| compound | space group | functional | formation energy from the elements [eV atom⁻¹] |
|---|---|---|---|
| tetragonal Tl2TeCl4I2 | I4/m | PET-OMat-S (machine-learned potential) | -0.86 |